[ωB97M-V/SMD//B3LYP-D4] first TS of the aqueous Si(OSiH3)F2-OSiH3 + HF reaction (Si-O bond breaking, cluster model of SiO2), 6 further explicit waters, etchant at 1 mol/L, associative path; at this point: Si-F forms: WBI of the Si–O bond to the leaving group = 0.76, q_IAO(central Si) = 2.03 e, intrinsic atomic orbital (IAO) charge of the departing oxygen = -1.01 e, Wiberg bond index of the forming Si–F bond = 0.14
[PBE0-D3(BJ)/SMD//B3LYP-D4] reaction Si(SiH3)F2-SiH3 + H2O (Si-Si cleavage, aqueous, Si cluster model), 3 further explicit waters, in pure water, associative path (remark: this method missed its lab check): Gibbs free energy barrier at 25 °C (largest rise from the reactants or any preceding minimum) = 77.0 kJ/mol, log10 of the reaction rate per bond in 1/s from the Eyring equation for pure water at 25 °C = -0.7
[DD-PBE0 on HSE06 geometries] diamond cubic elemental silicon, N_Si-Au_Si complex, charge 0, spin 1, about C3v symmetry, nucleus: Si with 4 Si at 2.36 Å, 5.9 Å from the atom with the most spin, mean of 3 alike (remark: the ground state is unsure; the isotropic part lacks core polarization): isotropic part of the ²⁹Si hyperfine tensor = -5.81 MHz, anisotropic ²⁹Si hyperfine constant b (A∥ = a + 2b) = -1.39 MHz
[r²SCAN+rVV10] a free-standing (001) film of 6 cation layers cut from anatase (I41/amd) TiO2, 2×2 cell, with 3 HF taken up on each face per 57 Å² cell (remark: not checked against measurements): cation interlayer distance d_1,2, counted from the surface and averaged over the two sides of the slab = 2.367 Å, cation interlayer distance d_2,3, counted from the surface and averaged over the two sides of the slab = 2.380 Å, cation interlayer distance d_3,4, counted from the surface and averaged over the two sides of the slab = 2.384 Å
[DFT (r2SCAN)] P-doped Ge (Fd-3m, 3.12 at.% substitutional P, 1.4×10²¹ cm⁻³), periodic array of neutral dopants, at the undoped r2SCAN lattice, no spin-orbit coupling, conduction band edge taken at L (remark: not checked against measurements): doping-induced shift of the lowest level of the split conduction band edge = -0.355 eV, spectral weight of the lowest level of the split conduction band edge = 23 %, shift of the second-lowest split CBM level upon doping = -0.099 eV, spectral weight of the second-lowest level formed by splitting of the conduction band edge E_c = 72 %
[r²SCAN+rVV10] β-Si3N4(0001) with a mixed termination of 6.0 NH2 nm⁻² and 6.0 NH nm⁻², etch step (*N)2(*NH)SiF + HF(g) → (*N)2SiF2···*NH2 (HF adding across the Si-N back bond (to *NH); biaxially strained by -4%), 1.38 nm² cell: change in surface-normal dipole per cell with products adsorbed vs. the pre-reaction surface (outward positive) = -0.08 e Å
[HSE06 on r²SCAN geometries] Ga2O3 in the amorphous state, O atom (bonded to 3 Ga; 2.87 Å from the defect) at an O vacancy holding one H (charge +1; as H on metal; the missing O was bonded to 3 Ga; nearest metals Ga at 1.8 Å, Ga at 1.9 Å, Ga at 2.4 Å, Ga at 3.3 Å and Ga at 3.6 Å) (remark: such values missed their lab check; a learned potential made the glass): electric quadrupole coupling constant C_Q of the O-17 nucleus = 5.31 MHz
[transition-state theory on r²SCAN+rVV10] single adatom of W on Mo(110) with one quarter of its top-layer sites taken by Ni (remark: not checked against measurements; the added element's arrangement is assumed): surface-diffusion hop rate per path, lowest-barrier direction, 25 °C = 9.5e-11 s⁻¹, surface-diffusion hop rate per path, lowest-barrier direction, 100 °C = 3.1e-06 s⁻¹, surface-diffusion hop rate per path, lowest-barrier direction, 250 °C = 0.42 s⁻¹, surface-diffusion hop rate per path, lowest-barrier direction, 400 °C = 300 s⁻¹
[r²SCAN+rVV10//rev-vdW-DF2] SiH2I2(a) → SiHI2(a) + H(a) on the Cu(111) facet (remark: the same calculation in rev-vdW-DF2 missed its lab check; the barrier may be far too high, as the path may not begin at the reactant's lowest pose; it probably has a faster way to split; only an estimate, as no saddle converged; a reactant or product has no intact minimum): apparent activation barrier, referenced to the gas-phase reactant = -2.13 eV
[harmonic transition-state theory on RPBE//rev-vdW-DF2] breakdown of CH3N(C)CH2CO already adsorbed on nickel (111) into CH3N(C)CH2* and CO*: log10 of the forward rate constant in s⁻¹ at 200 °C = 9.1, log10 of the forward rate constant in s⁻¹ at 300 °C = 10.0, log10 of the forward rate constant in s⁻¹ at 400 °C = 10.6, log10(k_rev/s⁻¹) at 300 °C, per site at unit coverages = 5.5
[r²SCAN with half a core hole] amorphous InGaZnO4, O atom (neighbours Ga at 1.98 Å (which has 4 O), In at 2.13 Å (5 O), Zn at 2.16 Å (5 O), In at 2.20 Å (5 O); 2.27 Å from the defect) at an O vacancy (charge +2; the missing O was bonded to 1 In, 2 Ga and 1 Zn; nearest metals Ga at 2.3 Å, In at 2.4 Å, Ga at 2.5 Å, Ga at 2.8 Å and Zn at 2.9 Å), 1 eV broadening, energy scale calibrated to ZnO's measured peak (remark: such values missed their lab check; a learned potential made the glass): O K-edge onset energy (σ = 0.25 Mb) = 531.53 eV, center of gravity of the O K-edge absorption from 528 to 548 eV = 538.95 eV, O K-edge XAS peak position (1st of 4 peaks) = 534.0 eV, E_peak (O K-edge XAS, 2nd of 4 peaks) = 538.6 eV, O K-edge XANES peak position (peak 3 of 4) = 540.7 eV, photon energy of the 4th of 4 absorption maxima at the oxygen K edge = 544.9 eV
[RPBE] Ag (space group Fm-3m), Mo on Ag's site (remark: the same calculation in PBEsol missed its lab check): relaxation volume ΔV_rel = -0.4 Å³, slope of the defect formation energy versus biaxial strain in the (111) plane (tensile positive) = 2 meV/%, formation energy change per unit tensile strain under [100] uniaxial stress = 0 meV/%
[r²SCAN + harmonic transition-state theory] Nb (niobium metal) (space group Im-3m, #229), oxygen diffusing interstitially, under 1 bar of O2, as if the solution stayed dilute and no compound formed (remark: this method missed its lab check on diffusivities; beyond the dilute limit, so only a formal value): log10 P (permeability in atoms/m/s, T = 100 °C) = 60.8, log10 P (permeability in atoms/m/s, T = 400 °C) = 41.7, log10 P (permeability in atoms/m/s, T = 800 °C) = 32.9
[DFT-LDA] wurtzite Al0.83Sc0.17N:O with 6.25% anion-site substitution and 2.08% of cation sites vacant for charge compensation, stress-free, one quasi-random Al39Sc8N45O3 cell (remark: the same calculation in r2SCAN+rVV10 missed its lab check): ε_∞ perpendicular to c = 4.78, high-frequency dielectric constant parallel to the c axis = 5.07
[DFT (r2SCAN)] Mo-doped polar orthorhombic (Pca2_1) Hf0.5Zr0.5O2 with Mo on 12.5% of the cation sites and compensating vacancies on 6.25% of the cation sites, stress-free, one quasi-random Zr14Hf12Mo4O64 cell (remark: not checked against measurements): cell parameter a = 5.444 Å, cell length b = 4.998 Å, cell length c = 5.109 Å
[r²SCAN ΔSCF on HSE06 geometries] orthorhombic Hf0.5Zr0.5O2(100) slab supported on non-crystalline SiO2, O atom (bonded to 2 Zr at 2.03 to 2.09 Å and 1 Hf at 2.23 Å; 2.2 Å from the defect's centre; 2.8 Å into the orthorhombic Hf0.5Zr0.5O2 from the interface) at an O vacancy (charge +2; 1.8 Å into the orthorhombic Hf0.5Zr0.5O2 from the interface) in a stack (remark: atoms' shifts narrowly missed their lab check; one small model of the interface; the alloy is an ordered stand-in): XPS binding-energy shift of O 1s from the same atom's defect-free value = 0.92 eV
[r²SCAN on r²SCAN+rVV10 geometries] bare (111)-oriented iridium surface, surface Ir atom (bonded to 9 Ir, and to Cl and Al of the adsorbate; 0.1 Å above the adsorbate-free surface's top heavy atom) beside intact adsorbed AlMeCl2, coverage 0.98 per nm²: Ir Bader charge (ground state) = 0.03 e, Bader charge on Ir in the core-hole state, including the charge of the hole = -0.12 e
[CCSD(T)//ωB97X-D3(BJ)] gaseous RuOI2, name: diiodooxoruthenium (remark: not checked against measurements; a ground state's spin is unsure): vertical ionization energy = 8.73 eV, first adiabatic ionization energy = 8.78 eV, AEA = 3.03 eV
[DD-PBE0 on HSE06 geometries] wurtzite ZnO (space group P63mc), Mg on Zn's site next to a vacancy of Zn, charge -1, spin 1/2, about Cs symmetry, nucleus: Zn with 4 O at 1.93 to 2.00 Å, 2.0 Å from the atom with the most spin, mean of 2 alike (remark: the isotropic part lacks core polarization): a_iso(⁶⁷Zn) = -18.2 MHz, ⁶⁷Zn anisotropic hyperfine constant b (A∥ = a + 2b) = -1.74 MHz
[scalar-relativistic r²SCAN] free pair of neutral neon and silicon atoms, lowest electronic state found, head-on collision, by centre-of-mass energy (remark: not checked against measurements): apsis of the collision at 1 eV = 1.834 Å, apsis of the collision at 3 eV = 1.529 Å, apsis of the collision at 10 eV = 1.233 Å, apsis of the collision at 30 eV = 1.001 Å, apsis of the collision at 100 eV = 0.773 Å, apsis of the collision at 300 eV = 0.557 Å
[PBE0-D3(BJ)] the gas-phase reaction Rh(allyl)(C2H4)2 + NH3 → Rh(NH2)(C2H4)2 + propene (remark: not checked against measurements; the saddle lies below the separated products; the barrier from the reactants' complex may be much higher): ΔH^‡ at 298 K for one step, referenced to isolated reactants = 75.4 kJ/mol, entropy of activation at 298 K and 1 bar (elementary step, from separated reactants) = -157 J/(mol K)
[harmonic transition-state theory on RPBE//rev-vdW-DF2] surface reaction WO2(CH3)Cl(ads) + H(ads) → WO2Cl(ads) + CH4(ads) on W(110) (remark: the saddle is only one stage's, and another may be higher; DFT didn't follow the whole path): 200 °C forward rate constant per site at unit coverages, log10(k/s⁻¹) = -4.9, 300 °C forward rate constant per site at unit coverages, log10(k/s⁻¹) = -1.8, 400 °C forward rate constant per site at unit coverages, log10(k/s⁻¹) = 0.4, log10(k_rev/s⁻¹) at 300 °C, per site at unit coverages = -3.4
[LC-ωPBE-D3(BJ)/SMD//B3LYP-D4] the aqueous cleavage of the Zn-O bond of Zn(OH)(H2O)2-OIn(OH)2(H2O) (a cluster model of an oxide of In, Ga, Zn or Sn, such as IGZO or ITO) by OH⁻, 3 further explicit waters, etchant at 1 mol/L, hydrolysis (remark: this method missed its lab check; the change with temperature is unreliable; the metal has fewer neighbors than in many solids, so may react far more easily than its film; the metal may hold too few waters; ωB97M-V's barriers on metals are below measured ones; forms with a further bridge, which can be much lower, were left out): log₁₀(k_TST/s⁻¹) per bond (80 °C, [etchant] = 1 M) = 5.6
[DFT (r2SCAN)] Mo substituting for Ni at the Σ5 (310)[001] symmetric tilt grain boundary in CsCl-type NiAl, one solute atom per 0.78 nm² (remark: not checked against measurements; the host has moments that may be an artifact): ΔW_sep per solute atom (Rice-Wang), solute at the most stable site of either fracture surface, negative for embrittlement = 0.46 eV, change in ideal work of separation per area, solute in its most stable free-surface site on either side = 0.09 J/m^2, energy to transfer the solute from a substitutional site in bulk NiAl to its most stable site on either fracture surface = -0.80 eV